First-principles data

Crystal, Symmetry, System, Functional, Remark, Result
the reaction CCCC* → 2 C2* on Si-terminated NiSi2(111), -, -, rev-vdW-DF2, not checked against measurements; the surface itself rearranges, reaction energy at infinite separation of the adsorbed species 0.35 eV
amorphous SiO₂ surface with an OH density of 4.1 nm⁻², -, "tricarbonyl(trimethylenemethane)ruthenium adsorbed on a full inhibitor layer of butanoic acid (bound by nPrCOOH + OH* → C4H7O2* + H2O; 3.4 per nm²), less one molecule per cell,, 10 Pa gas pressure, 1.45 nm² cell", transition-state theory on r2SCAN+rVV10, not checked against measurements; one patch of a glass that a learned potential made; the slab has a lower form; with estimated vibrations, "log10(θ) at adsorption-desorption equilibrium for the intact molecule, 250 °C, reactions ignored -8.5"
SiCl(CH₃)₃ + N₂H₄ → Si(CH₃)₃(NHNH₂) + HCl (gas-phase protonolysis), -, -, PBE0-D3(BJ)//ωB97X-D3(BJ), -, reaction enthalpy ΔHr (298 K) 56.8 kJ mol⁻¹
gas-phase ligand-exchange reaction AlF₃ + AlCl₃ → AlClF₂ + AlCl₂F, -, -, collision-limit rate theory on ωB97M-V//ωB97X-D3(BJ), "not checked against measurements; no saddle was found, and the real rate may be far lower; the pair may be trapped as a complex", upper bound on log10(k∞/cm³ molecule⁻¹ s⁻¹) at 100 °C -9.5; upper bound on log10(k∞/cm³ molecule⁻¹ s⁻¹) at 200 °C -9.5; upper bound on log10(k∞/cm³ molecule⁻¹ s⁻¹) at 300 °C -9.5; upper bound on log10(k∞/cm³ molecule⁻¹ s⁻¹) at 400 °C -9.4
clean Si(001)-(2×1) surface, -, "band of the scissor of SiH2 bonded to Si (mixed with the scissor of SiH2 bonded to two Si; one mode per cell) at the reacting site after the step Si2H6(g) → Si2H5* + H* (at the two atoms of one dimer (bare Si and bare Si)), lateral cell size 2.4 nm²", PBEsol, "not checked against measurements; the product may have lower forms; rough, from few k-points", total in-plane IR intensity per cell (both components added) 170 km/mol
bulk CoO, Fm-3m, etch reaction CoO(s) + 2 Hhfac(g) → Co(hfac)2(g) + H2O(g), HSE06-D3(BJ)//r2SCAN+rVV10, only r2SCAN+rVV10 has a lab check's verdict; another spin state is close in energy, total reaction energy per atom removed -0.12 eV
bare Ge(100) in the p(2×2) buckled-dimer reconstruction, -, "O atom (bonded to Mo, and to Ge of the surface) of intact adsorbed MoO2Cl2, coverage = 0.78/nm2", r2SCAN ΔSCF on r2SCAN+rVV10 geometries, "not checked against measurements; less sure, as electrons probably drifted into a level that the hole pulls down", O 1s binding energy shift relative to O bonded to Mo in gas-phase MoO₂Cl₂ -2.80 eV; O 1s final-state shift (screening part only) vs. Mo-bonded O in MoO₂Cl₂(g) -2.60 eV
amorphous indium gallium oxide with an atomic In:Ga ratio of 3:1, -, "Ga atom (neighbours O at 1.80, 1.84 and 1.85 Å; H at 1.62 Å; nearest metal Ga at 3.15 Å; 1.62 Å from the defect) at an O vacancy holding two H (charge 0; as two H on metals; the missing O was bonded to 2 In and 2 Ga; nearest metals Ga at 2.1 Å, In at 2.1 Å, Ga at 2.2 Å, In at 2.5 Å and Ga at 3.3 Å)", r2SCAN, not checked against measurements; a learned potential made the glass; with the core hole its sign may differ, "Ga 1s BE shift (initial state only) vs. mean Ga BE of the defect-free film -0.12 eV; ΔEB(Ga 1s, initial state) with respect to the same site in the defect-free cell 0.14 eV"
gas-phase reaction AlMe2(tBu) → AlMe2 + tBu, -, -, a collision-limit estimate on PBE0-D3(BJ), not checked against measurements, common logarithm of an upper bound on the high-pressure-limit rate constant in s⁻¹ at 200 °C -10.4; common logarithm of an upper bound on the high-pressure-limit rate constant in s⁻¹ at 300 °C -5.3; common logarithm of an upper bound on the high-pressure-limit rate constant in s⁻¹ at 400 °C -1.7
"reaction intermediate of Rh(CH₂CHCH₂)(CO)₂ + BH₃ → RhH(CO)₂ + BH₂CH₂CHCH₂ (ligand exchange, gas phase)", -, "singlet state, old and new bonds both present", PW6B95-D3(BJ)//ωB97X-D3(BJ), not checked against measurements, "H(298 K) − ΣH(free reactants, 298 K) -81.4 kJ mol⁻¹"
gas-phase dissociative electron attachment e⁻ + SeCl(OMe) → Se(OMe)⁻ + Cl, -, -, CCSD(T)//ωB97X-D3(BJ), not checked against measurements, thermodynamic threshold (T = 0 K) 0.77 eV
Ir grown pseudomorphically on the clean MgO(100) surface, -, -, r2SCAN+rVV10, -, epitaxial strain vs. relaxed fcc (100) of the film material (tension > 0) 9.4 %; equi-biaxial in-plane strain referenced to volume-matched bcc (100) (positive = tensile) -2.5 %
Al(CH3CH(CH2)CH3)2(N(CH3)2) adsorbed on Al-terminated Al3Ti(110), -, -, RPBE//rev-vdW-DF2, the same calculation in rev-vdW-DF2 missed its lab check, "adsorption energy (negative values indicate binding) -0.22 eV; ΔE_form (ref. Al(s), CH₄(g), NH₃(g), H₂(g)) 8.27 eV"
bare CoSi₂(111) slab whose topmost trilayer is Si–Co–Si, -, "Cl atom (bonded to Si and Co of the surface) of adsorbed atomic Cl, coverage = 0.91/nm2", r2SCAN+rVV10, -, d(Cl–Si_surf) 2.16 Å; d(Cl–Co_surf) 2.39 Å; vertical distance above the highest heavy atom of the adsorbate-free surface 1.7 Å
gas-phase reaction TaH3Cp2 → TaHCp2 + H2, -, -, ωB97M-V//PBE0-D3(BJ), not checked against measurements, "heat of reaction, ΔH, at 298 K 125.1 kJ mol⁻¹"
SrNi₂Ge, P6₃/mmc, r²SCAN geometry, LAK + Boltzmann transport with a constant relaxation time, the same calculation in r2SCAN missed its lab check on Hall coefficients for a constant mean free path; so anisotropic that a polycrystal's value can lie far from the mean, weak-field ordinary Hall coefficient at 295 K with the magnetic field along the a axis -0.670 ×10⁻¹⁰ m³/C; ordinary part of the weak-field Hall coefficient at 295 K for H//c (RH < 0 if electron-like) 1.04 ×10⁻¹⁰ m³/C; directional mean of the ordinary Hall coefficient for ωcτ ≪ 1 at 295 K (RH < 0 for electrons) -0.101 ×10⁻¹⁰ m³/C
clean (111) surface of Pt, -, "reaction Hf(NMe2)4 → Hf(NMe2)3* + NMe2* (dissociative adsorption), 1.07 nm² slab cell", rev-vdW-DF2//r2SCAN+rVV10, r2SCAN+rVV10 missed its lab check on barriers; a higher saddle may lie on the way; crowded by its periodic images; its electronic state is in doubt; the saddle covers only a later part of the step, "surface reaction barrier from the adsorbed reactant, E_act 0.93 eV; saddle-point energy relative to the separated reactants -2.56 eV; Ea,rev 0.06 eV"
"F–Ta pair (neutral atoms, isolated)", -, "lowest electronic state found, relative to the separated-atom limit", scalar-relativistic MP2, not checked against measurements, interaction energy ΔE_int at 0.2 Å 10257.6 eV; interaction energy ΔE_int at 0.25 Å 6282.0 eV; interaction energy ΔE_int at 0.3 Å 4060.9 eV; interaction energy ΔE_int at 0.35 Å 2692.6 eV; interaction energy ΔE_int at 0.4 Å 1846.2 eV; interaction energy ΔE_int at 0.45 Å 1307.2 eV
rhombohedral perovskite lanthanum aluminate, -, "point defect Mg_{Al}, ground-state configuration in each charge state", DD-r2SCAN, "rough, as the host's stress is far from linear; not checked against measurements", "pressure dependence of the (+1/0) level above EV, d(ET − EV)/dP -6 meV/GPa; d[EC − ε(+1/0)]/dP -2 meV/GPa"
amorphous oxide with a metal composition of In:Ga:Zn = 1:2:1, -, "Ga atom (bonded to 5 O; to 4 O without the defect; 2.21 Å from the defect) at interstitial H (charge -1; as H on metal; nearest metals Zn at 1.6 Å, In at 2.2 Å, Ga at 2.2 Å, Ga at 3.3 Å and Zn at 3.6 Å)", r2SCAN, "not checked against measurements; a learned potential made the glass; usually not the lowest form at this charge; includes a lasting rearrangement of the glass; without the cell's charged background, about 0.2 eV higher per unit of positive charge; with the core hole its sign may differ", "Ga 1s BE shift (initial state only) vs. mean Ga BE of the defect-free film 0.37 eV; ΔEB(Ga 1s, initial state) with respect to the same site in the defect-free cell 0.30 eV"
amorphous oxide with a metal composition of In:Ga:Zn = 3:1:2, -, "O atom (bonded to 2 In and 2 Zn; 2.98 Å from the defect) at interstitial H (charge -1; as H on metal; nearest metals Zn at 1.6 Å, In at 2.1 Å, Zn at 2.6 Å, Zn at 2.7 Å and Zn at 3.1 Å)", LAK on r2SCAN geometries, such values missed their lab check; a learned potential made the glass; usually not the lowest form at this charge, electric quadrupole coupling constant C_Q of the O-17 nucleus 2.78 MHz
the aqueous equilibrium H2SO3 ⇌ HSO3⁻ + H⁺, -, "ligand, in any protonation state: sulfite", PBE0-D3(BJ)/SMD//B3LYP-D4 with 12 explicit outer waters, the method's mean absolute error on like measurements is 1.6 log units, acid dissociation exponent at 25 °C -0.8
polar orthorhombic (Pca21) Hf0.5Zr0.5O2 with Gd on 6.25% of the cation sites and compensating vacancies on 1.56% of the O sites, -, "(001) film at -2% biaxial strain, one quasi-random Hf15Zr15Gd2O63 cell", LDA, not checked against measurements; 4f levels left out, theoretical energy gap (counting any defect levels) 3.33 eV
amorphous Ga-Zn oxide (Ga:Zn = 5:1), -, "O atom (neighbours Ga at 1.79 Å (which has 4 O), Ga at 1.88 Å (4 O), Ga at 1.91 Å (5 O)), defect-free, quenched sample 2", r2SCAN ΔSCF, not checked against measurements; a learned potential made the glass, XPS chemical shift ΔEb of the O 1s level relative to its mean in the defect-free film 0.82 eV